Simulation summary

Formula	System	Method	Nuclear quadrupole coupling constant (NQCC) of gallium-69 [MHz]	Spin density integrated over the atom's Voronoi cell [electrons]
GaN	V_N-In_Ga complex, charge +2, spin 1/2, about Cs symmetry, nucleus: Ga with 4 N at 1.92 to 1.99 Å, 6.33 Å from the atom with the most spin, mean of 2 alike	PBEsol on HSE06 geometries	14.3	0.003